We ran B2GP-PLYP-D3(BJ)//ωB97X-D3(BJ) on gaseous BO (name: boron monoxide) and found that its adiabatic EA is 2.45 eV.
We ran rev-vdW-DF2 on the elementary step CH<sub>2</sub>NH* → CHNH* + H* at the Co/Si-terminated (100) surface of CoSi (remark: this method missed its lab check) and found that its forward activation barrier from the adsorbed reactant is 0.80 eV and its TS energy vs. gas-phase reactant is -1.19 eV.
We ran PBE0-D3(BJ)//ωB97X-D3(BJ) on the gas-phase diatomic CdI dissociating to Cd + I (remark: not checked against measurements) and found that its bond dissociation energy D_0 is 1.14 eV.
We ran rev-vdW-DF2//r2SCAN+rVV10 on the etch step *Re + *F → ReF(g) (the Re is an adatom, and takes F from the terrace) on Re(0001) whose terrace holds 1.0 F atoms per nm² (1.05 nm² cell) (remark: not checked against measurements; a higher saddle may lie on the way) and found that its barrier height is 0.30 eV and its E<sub>a</sub>,rev (from the adsorbed products) is 1.35 eV.
When BiPd in P6<sub>3</sub>/mmc, No. 194 (averaged over orientations, single crystal with fully diffuse surfaces) is calculated with r2SCAN + spin-orbit coupling + a Boltzmann size-effect model (remark: not checked against measurements; its bulk resistivity comes from a calculation that missed its lab check), the square-wire resistivity at 295 K and 5 nm linewidth is 39.6 μΩ·cm, the square-wire resistivity at 295 K and 10 nm linewidth is 26.9 μΩ·cm, the square-wire resistivity at 295 K and 20 nm linewidth is 20.4 μΩ·cm and the square-wire resistivity at 295 K and 50 nm linewidth is 16.7 μΩ·cm.
We ran r2SCAN+rVV10 on 1T-ZrSe<sub>2</sub> (monolayer, free-standing), defect: Ti adatom (remark: such values missed their lab check) and found that its E(0/1-) - E<sub>VBM</sub> is 0.89 eV, its E<sub>CBM</sub> - E(0/1-) is -0.04 eV, its (0/-1) charge transition level relative to the vacuum level is -5.10 eV, its E(1-/2-) - E<sub>VBM</sub> is 1.15 eV, its E<sub>CBM</sub> - E(1-/2-) is -0.31 eV and its (-1/-2) charge transition level relative to the vacuum level is -4.84 eV.
We ran HISS on interstitial H in a-InGaZnO<sub>4</sub> at a reduced density of 4.75 g/cm³ (remark: a learned potential made the glass; not checked against measurements; in r2SCAN it would probably ionise first at some sites; a larger cell would probably lower r2SCAN's barrier at some sites) and found that its standard deviation over sites of the lowest single-hop barrier, charge -1, from H on metal to a hydroxyl is 0.50 eV.
When H segregated at the Σ9 (221)[1-10] symmetric tilt grain boundary in bcc Mo (most stable site, one solute atom per 0.89 nm²) is calculated with r2SCAN, the smallest H-Mo spacing around the H solute is 1.92 angstrom, the QTAIM charge of the H solute is -0.48 e and the Voronoi volume V<sub>V</sub> of solute H is 11.4 Å3.
When a vacancy–B defect pair (V<sub>O</sub>–B<sub>Si</sub>) in alpha-quartz SiO<sub>2</sub> in P3<sub>2</sub>21, No. 154 (charge +1, atom: O with 3 Si at 1.77 to 1.82 Å, 1.8 Å from the defect) is calculated with r2SCAN ΔSCF (remark: such values missed their lab check), the final-state relaxation contribution to the O 1s BE shift from the perfect-lattice value is -0.39 eV.
When the reaction Nb(N(CH3)2)5(g) + Si2H6(g) → NbSi2(s) + 5 CH3NCH2(g) + 11/2 H2(g) is calculated with RPBE//rev-vdW-DF2 (remark: this method missed its lab check, putting depositions too far uphill), the reaction energy from total electronic energies is 3.02 eV, the free energy change of the reaction at 200 °C, 1 bar of each gas is -3.56 eV, the free energy change of the reaction at 300 °C, 1 bar of each gas is -4.73 eV and the free energy change of the reaction at 400 °C, 1 bar of each gas is -5.91 eV.
When a surface Ti atom (bonded to 3 O and 3 N; 0.9 Å below the surface's top heavy atom; one of 12 alike) of TiN(111), with a full layer of O in the places of the next N is calculated with RPBE ΔSCF on r2SCAN+rVV10 geometries (remark: its lab check passed, but had no case like this; an idealized termination), the ΔE<sub>B</sub>(Ti 2p3/2) relative to the substrate line is 0.59 eV.
When polar orthorhombic (Pca21) HfO2 with uncompensated vacancies on 3.12% of the O sites (stress-free, Hf32O62 cell, uniform polarization reversal with the polar and spacer layers swapping roles) is calculated with r2SCAN+rVV10, the average anion displacement relative to the cations is 0.578 angstrom and the effective charge per anion over the polarisation reversal path is -2.01 e.
We ran r2SCAN+rVV10 on rescaled r2SCAN geometries on an interstitial Cl atom (Cl<sub>i</sub>) in AlIr in Pm-3m, No. 221 (most stable site, Cl next to 2 Al and 2 Ir, Cl taken from Cl2 gas) (remark: not checked against measurements; the real crystal is probably full of vacancies, unlike this ideal one; the small cell strains the interstitial, raising its energy) and found that its heat of solution without zero-point correction is 8.42 eV and its energy of solution corrected for zero-point vibrations using r2SCAN frequencies is 8.48 eV.
When dissociative electron attachment to gas-phase In(allyl) yielding allyl⁻ and In is calculated with ωB97M-V//ωB97X-D3(BJ) (remark: not checked against measurements; a structure keeps a stray imaginary mode), the 0 K thermochemical threshold energy is 1.39 eV.
We ran PBEsol on TiO<sub>2</sub> (anatase, 8 f.u.) with In on 1 of the Ti sites and Cl on 1 of the O sites (lowest arrangement found, stress-free) (remark: the same calculation in r2SCAN+rVV10 missed its lab check; functionals give different forms of the anatase cell; these methods wrongly put other TiO2 phases below rutile) and found that its energy relative to rutile is 40.2 meV per formula unit.
We ran ωB97M-V/C-PCM//B3LYP-D4 on aqueous-phase scission of the germanium–silicon bond in GeH<sub>2</sub>(SiH<sub>3</sub>)-SiH<sub>3</sub> (a molecular model for SiGe) by NH<sub>3</sub> (3 further explicit waters, etchant at 1 mol/L, direct path with no adduct) (remark: this method missed its lab check; the change with temperature is unreliable; ωB97M-V's barriers for Ge and SiGe are far above those from measured etch rates) and found that its base-10 logarithm of the per-bond Eyring rate in s⁻¹ at 80 °C and an etchant concentration of 1 mol L⁻¹ is -15.7.
When the gas-phase reaction [InBr]2 → 2 InBr is calculated with a collision-limit estimate on CCSD(T)//PBE0-D3(BJ) (remark: not checked against measurements), the log10 of the upper-bound first-order rate constant (s⁻¹) in the high-pressure limit at 200 °C is 7.1, the log10 of the upper-bound first-order rate constant (s⁻¹) in the high-pressure limit at 300 °C is 8.8 and the log10 of the upper-bound first-order rate constant (s⁻¹) in the high-pressure limit at 400 °C is 9.9.
We ran ωB97M-V/SMD//B3LYP-D4 with no outer waters on [TiO(C<sub>2</sub>H<sub>3</sub>O<sub>2</sub>)(OH)<sub>3</sub>(H<sub>2</sub>O)]²⁻ dissolved in water (distorted octahedral, singlet, ligand bound by 1 carboxyl O; ligand, in any protonation state: acetate) and found that its q<sub>IAO</sub>(Ti) is 1.34 e, its intrinsic atomic orbital charge on the acetate ligand is -0.76 e, its IAO charge per coordinated OH group (avg.) is -0.59 e, its IAO fragment charge of coordinated H2O is 0.00 e, its IAO charge q(O) of the oxo group is -0.82 e and its IAO partial charge of the most positively charged hydrogen atom is 0.404 e.
When the reaction Si-H* + SiH4 → Si-SiH3* + H2 on Si(110) slab with one H adsorbed on each Si atom of the top layer (1.25 nm² cell, gas at 10 Pa) is calculated with transition-state theory on HSE06-D3(BJ)//r2SCAN+rVV10 (remark: r2SCAN+rVV10 missed its lab check on sticking probabilities; a lower path may exist), the Arrhenius activation energy for reaction from the adsorbed state (250 °C) is 2.48 eV, the log10 of the rate constant from the adsorbed state in s⁻¹ at 250 °C is -12.1, the log k<sub>b</sub> (base 10, backward reaction, s⁻¹) at 250 °C is -15.0 and the base-10 logarithm of the reactive sticking coefficient, 250 °C is -24.6.
When an interstitial Cl atom (Cl<sub>i</sub>) in Al<sub>2</sub>Cu in I4/mcm, No. 140 is calculated with RPBE + defect scattering theory (remark: not checked against measurements), the average residual resistivity per at.% over crystal directions, dilute limit is 11.4 μΩ cm per at.%.
We ran HISS on B on Si's site near the interface of amorphous SiO2 on amorphous InGaZnO4 (model 2) (3.0 Å into the amorphous SiO2 from interface 1) (remark: one site in one model; includes a wider rearrangement of the stack; the same calculation in HSE06 missed its lab check) and found that its E(0/-1) − E<sub>V</sub>, with E<sub>V</sub> of amorphous InGaZnO<sub>4</sub> is 1.40 eV.
We ran HSE06 on a C vacancy with 3 N in place of 3 Si beside it near the interface of SiO2 on the polar faces of 4H-SiC (3.8 Å into the 4H-SiC from interface 1, the Si face, (0001), of 4H-SiC against SiO2) (remark: one site in one model; the defect moves or rebonds away from this site) and found that its net spin polarization N↑ − N↓ in charge state -3 is 0.00 μB.
We ran r2SCAN+rVV10 on polar orthorhombic (Pca21) HfO<sub>2</sub> ((001) film at -2% biaxial strain, uniform polarization reversal with oxygen crossing the cation planes, through Pbcm) (remark: this method missed its lab check; real films switch at far lower fields) and found that its theoretical intrinsic coercivity from the steepest slope of the polarization-reversal path, forward is 18.1 MV/cm and its backward-switching intrinsic E<sub>c</sub>, from the steepest gradient of the energy–polarization path is 18.1 MV/cm.
We ran HSE06 on P21/c monoclinic Hf<sub>0.5</sub>Zr<sub>0.5</sub>O<sub>2</sub> with 12.5% Y and 6.25% Ti cation-site substitution and 3.12% compensating O-site vacancies (stress-free, one quasi-random Hf13Zr13Y4Ti2O62 cell) and found that its average low-frequency dielectric constant at constant strain is 19.9, its lowest principal static dielectric constant at constant strain is 15.7, its intermediate principal low-frequency dielectric constant at constant strain, ionic plus electronic is 19.6 and its largest principal static ε<sub>r</sub> at constant strain is 24.3.
When V_O defect in a stack of a-HfO<sub>2</sub> sandwiched between TaN(001) electrodes, with added O at an areal density of 4.8 nm⁻² (3.8 Å from the electrode's outer plane at interface 2, in the amorphous HfO2, at a site bonded to 3 Hf, 8.0×10¹³ per cm²) is calculated with r2SCAN (remark: one site in one model; includes a wider rearrangement of the stack; only its sign was checked against measurements), the change in the barrier to electrons at the gate electrode (positive when the effective work function goes up) is -0.22 eV.
We ran optB88-vdW//r2SCAN+rVV10 on chlorotrimethylsilane adsorbed on clean Ru(0001) (1.01 nm² cell) (remark: not checked against measurements) and found that its molecular ΔE<sub>ads</sub> (negative for binding) is -0.76 eV.
We ran LAK on r2SCAN geometries on an O atom (bonded to 3 In and 1 Ga; 3.60 Å from the defect) at an O vacancy (charge 0; the missing O was bonded to 2 In and 1 Ga; nearest metals In at 1.8 Å, In at 2.3 Å, Ga at 3.0 Å, Ga at 3.1 Å and Ga at 3.3 Å) in amorphous oxide of In and Ga in the atomic ratio 1:1 (remark: such values missed their lab check; a learned potential made the glass) and found that its ¹⁷O NMR quadrupolar coupling parameter C_Q is 3.01 MHz.
We ran PBE0-D3(BJ)/SMD//B3LYP-D4 on Si–O bond scission in Si(OH)<sub>3</sub>-OSiH<sub>3</sub>, a molecular model of SiO<sub>2</sub>, via acidic hydrolysis with H<sub>3</sub>O⁺ in water (1 further explicit water, etchant at 1 mol/L, associative path) (remark: this method missed its lab check; in ωB97M-V/SMD it lies below a neighboring minimum, so is no barrier from that side; with so few waters the separated reactants lie too high, so the etchant seems too reactive) and found that its ΔG at 25 °C from the separated reactants to the first transition state (Si–O bond formation with hydrogen transfer) is 74.7 kJ mol⁻¹ and its ΔG(TS2, Si–O cleavage + H transfer) vs. separated reactants at 25 °C is 79.4 kJ mol⁻¹.
When an O atom (bonded to 3 In; 2.94 Å from the defect) at interstitial H (charge +1; as a hydroxyl; nearest metals In at 2.6 Å, In at 2.6 Å, In at 3.0 Å, Ga at 3.2 Å and In at 3.8 Å) in amorphous In-Ga-Zn-O (In:Ga:Zn = 3:1:1) is calculated with r2SCAN (remark: not checked against measurements; a learned potential made the glass; without the cell's charged background, about 0.2 eV higher per unit of positive charge; with the core hole its sign may differ), the initial-state ΔBE(O 1s) vs. the O mean in the defect-free film is -0.38 eV and the initial-state ΔBE(O 1s) vs. the same atom without the defect is 0.06 eV.
We ran LC-ωPBE-D3(BJ)/SMD//B3LYP-D4 on the rupture of the Si–N bond of SiF<sub>3</sub>-N(SiH<sub>3</sub>)<sub>2</sub> (a molecular model of silicon nitride) by the HF<sub>2</sub>⁻ anion together with the NH<sub>4</sub>⁺ cation in water (3 further explicit waters, etchant at 1 mol/L, its parts already together, associative path) (remark: this method missed its lab check) and found that its G<sub>rel</sub> of the reactant complex (RC) at 25 °C, with the infinitely separated reactants set to zero is 31.5 kJ mol⁻¹, its Gibbs free energy at 25 °C of adduct intermediate Int1 referenced to the infinitely separated reactants is -15.9 kJ mol⁻¹, its G<sub>rel</sub> of the second TS (H transfer and Si–F bond formation, 25 °C, zero at the isolated reactants) is 14.7 kJ mol⁻¹, its Gibbs energy ΔG of the 2nd intermediate (addition complex) relative to the infinitely separated reactants at 25 °C is 2.5 kJ mol⁻¹, its Gibbs free energy of TS3 (2 H transfers) relative to the separated reactants at 25 °C is 2.0 kJ mol⁻¹ and its relative free energy ΔG of the adduct INT3 at 25 °C with the separated reactants as reference is -55.2 kJ mol⁻¹.
We ran r2SCAN on Mg and V co-doped wurtzite AlN (4.17% and 2.08% of cation sites, respectively) (stress-free, one quasi-random Al45Mg2VN48 cell, single domain) (remark: not checked against measurements) and found that its piezoelectric stress coefficient e<sub>33</sub> is 1.50 C m⁻², its piezoelectric stress coefficient e<sub>31</sub> is -0.57 C m⁻², its piezoelectric stress coefficient e<sub>15</sub> is -0.28 C m⁻² and its e<sub>31</sub>,f is -1.01 C m⁻².
We ran r2SCAN + Boltzmann transport with a constant mean free path on Zr5Sn3P in P63/mcm (r2SCAN structure) (remark: not checked against measurements) and found that its [ρ(B) − ρ(0)]/ρ(0) (orbital, B ⊥ J, mean of three axes, Bλ = 100 T nm) is 4.8 %, its [ρ(B) − ρ(0)]/ρ(0) (orbital, B ⊥ J, mean of three axes, Bλ = 1000 T nm) is 96 %, its longitudinal orbital MR ratio [ρ(B) − ρ(0)]/ρ(0) at Bℓ = 100 T nm, three-axis mean is 2.3 % and its longitudinal orbital MR ratio [ρ(B) − ρ(0)]/ρ(0) at Bℓ = 1000 T nm, three-axis mean is 30 %.